Calculated properties

## acetic acid adsorbed on α-cristobalite SiO2(101) with 2.4 OSiMe3 and 2.4 OH per nm², adsorbed without dissociation, 0.61/nm²
ωB97M-V//r²SCAN+rVV10 results
remark: not checked against measurements; distant slab atoms move, so it may depend on the cell's size; one of several forms of this termination; at best metastable, as a reacted form is lower in r2SCAN+rVV10
E_ads (negative for stable adsorption): -0.83 eV